Calculated properties

PBEsol gives Ta substituting for Cu in 2H-CuAlO2 (P63/mmc) (12.5% Ta) (remark: doubtful: the moment doesn't fit the electron count, so bands are partly filled on this k-mesh) a cell spin magnetic moment of 1.84 μ_B and a maximum local spin moment of 0.485 μ_B.